Simulation summary

(101) surface of α-cristobalite SiO2 with 4.9 Q³ silanols/nm², band of the O-H stretch of hydrogen-bonded OH bonded to Si (mixed with the O-H stretch of weakly hydrogen-bonded OH bonded to Hf and Si; the lower in wavenumber of 2 such; one mode per cell) at the reacting site after the step O-HfCl3* + HCOOH → O-HfCl2(O2CH)* + HCl (earlier: HfCl4 binds at O-H and loses Cl as HCl), A_cell = 1.6 nm² / r2SCAN+rVV10 (remark: such values missed their lab check in r2SCAN+rVV10; the product may have lower forms) / vibrational frequency in the harmonic approximation 3611 cm⁻¹ / vibrational wavenumber in the harmonic approximation with hydrogen exchanged for deuterium 2629 cm⁻¹